Nb14WZn intermetallic [P4/mmm, tetragonal], neutral W antisite on the Nb site (site 2 of 5), pure-element reservoirs, 32-atom supercell by r²SCAN -> defect formation energy 0.08 eV
Sc3Co2Al4 intermetallic [P-6, hexagonal], Sn-on-Al substitution (8-fold site), 1 of 12 replaced by r²SCAN (remark: doubtful) -> lattice constant a 7.273 Å, lattice constant c 3.260 Å, change in volume per atom 1.037 %
barium strontium tin telluride (Ba2SrSnTe4) [Amm2, orthorhombic] by HSE06 -> density 5.133 g/cm³, mean distance to the nearest neighbour 3.282 Å, lattice constant a 13.63 Å, lattice constant b 9.583 Å, lattice constant c 9.822 Å, mean distance from Ba to its 6 nearest neighbours 3.447 Å
NiAsO4 [I41md], (100) surface, 9.3 Å film by r²SCAN -> mean distance to the nearest neighbour 1.805 Å, distance between the film's outermost nuclei 8.733 Å, shortest distance between two atoms 1.731 Å
Si7C3Ge4 [Cm, monoclinic], neutral missing Si atom (site 7 of 7), pure-element reservoirs, 42-atom supercell by r²SCAN -> defect formation energy 1.57 eV
ScNi2Al3 intermetallic [P63/mmc, hexagonal], Cu-on-Ni substitution, 1 of 16 replaced by LDA -> density of states within about 0.4 eV of the Fermi level 0.444 states/eV per atom
LaY3Cu4S4Te4 [P1, triclinic] by r²SCAN -> transverse speed of sound in a polycrystal 2.263 km/s, elastic Debye temperature 267.5 K
CoPt2Cu intermetallic [R3m, rhombohedral], (11-20) slab, 6.7-Å-thick slab by HSE06 -> work function 4.64 eV
AgSeO3 [P21/m], sheet, 2 layers by HSE06+D3(BJ) -> density of states within about 0.2 eV of the Fermi level 0.319 states/eV per atom
Ca2AgCu4As3 [P-4m2], neutral Ca vacancy, 30-atom cell by r²SCAN -> density of states within about 0.4 eV of the Fermi level 0.278 states/eV per atom
strontium titanium niobium oxide (SrTi2Nb2O6) [Cmmm, orthorhombic], Cl-on-O substitution (3-fold site), 1 of 18 replaced by N12 (remark: doubtful: it includes the strain energy of another functional's geometry) -> substitution energy 3.07 eV
magnesium heptaboride [C2/m, monoclinic], Sb-on-Mg substitution (12-fold site), 1 of 8 replaced by PBEsol -> substitution energy 6.46 eV
BaPtBi intermetallic [P-6m2, hexagonal], K-on-Ba substitution, 1 of 8 replaced by HSE06 -> density of states within about 0.4 eV of the Fermi level 0.526 states/eV per atom
In5N2P3 [Cm, monoclinic], neutral missing In atom (site 2 of 5), pure-element reservoirs, 30-atom supercell by r²SCAN+D3(BJ)-ATM -> defect formation energy 2.97 eV
tungsten boride (W4B3), (010) slab, thickness ≈ 8 Å by PBEsol -> lattice constant a 4.675 Å, lattice constant b 11.31 Å, mean distance to the nearest neighbour 2.041 Å, height between the outermost atoms 6.483 Å
vanadium metal(001) [Fd-3m, cubic], 8.0-Å-thick slab by AM05 -> work function 3.02 eV [experimental value: V (Im-3m): work function 4.1 eV (value at 0 K)]
MnFe2Al [F-43m], neutral Al-on-Mn antisite, 32-atom cell, from the pure elements by PET-OMat-S (machine-learned potential) -> defect formation energy -0.08 eV
Zn2SSe [P1, triclinic] by r²SCAN -> lattice constant a 3.903 Å, lattice constant b 7.505 Å, lattice constant c 12.14 Å
simple cubic polonium(311), 6.0-Å-thick slab by r²SCAN -> mean distance to the nearest neighbour 3.106 Å, distance between the film's outermost nuclei 3.994 Å, shortest distance between two atoms 3.055 Å
La5GaAl2 [I4/mcm], neutral Al vacancy, 32-atom cell, from the pure elements by r²SCAN+SOC (remark: doubtful: it includes the strain energy of another functional's geometry) -> defect formation energy 1.59 eV
sodium lithium telluride (NaLiTe) [Pnma, orthorhombic] by PBEsol -> energy of formation -0.99 eV per atom
LaCuHf2N4 [Cmcm], Ba substituting for La, 1 in 6 by HSE06 (remark: doubtful: it includes the strain energy of another functional's geometry) -> substitution energy 3.42 eV
manganese cobalt silicide (Mn2Co3Si) [Cmmm, orthorhombic], (010) slab, 11.9-Å-thick slab by PBEsol -> density of states within about 0.2 eV of the Fermi level 0.675 states/eV per atom, spin polarisation near the Fermi level 46.84 %, largest spin moment on one atom 3.447 μB
titanium vanadium carbide (Ti2VC3) [I4/mmm, tetragonal], (100) slab, 4.5-Å-thick slab by PBEsol -> surface energy 3.82 J/m²
calcium palladium silicide (CaPd3Si2) [Imm2, orthorhombic], As-on-Si substitution (site 2 of 2), 1 of 12 replaced by PBEsol -> substitution energy 0.66 eV
Ti5NbIr6 intermetallic [Immm, orthorhombic], neutral N interstitial, pure-element reservoirs, 24-atom supercell by r²SCAN+SOC (remark: doubtful: it includes the strain energy of another functional's geometry) -> defect formation energy -1.19 eV
MgIr4NiGa2 intermetallic [P4/mmm, tetragonal], neutral missing Ir atom, pure-element reservoirs, 32-atom supercell by PBEsol -> defect formation energy 0.72 eV
rubidium calcium hydride [Pm-3m, cubic], Y-on-Ca substitution, 25% Y-doped by N12-SX (remark: doubtful) -> net spin moment of the cell 0.250 μB, largest spin moment on one atom 0.098 μB
HfTiSe3Te [P3m1], I substituting for Te, 1 in 4 by HSE06+D3(BJ) -> density of states within about 0.4 eV of the Fermi level 0.327 states/eV per atom
TaWCr2 [Fm-3m], (110) surface, 8.6 Å film by r²SCAN -> surface energy 3.29 J/m²
Rh2Ni intermetallic [Pmmn, orthorhombic], (010) slab, 9.2-Å-thick slab by r²SCAN+rVV10 -> surface energy 2.97 J/m²
LaCu2Ga3 intermetallic [P6/mmm, hexagonal], Pb-on-Ga substitution, 1 of 18 replaced by HSE06 -> substitution energy 1.11 eV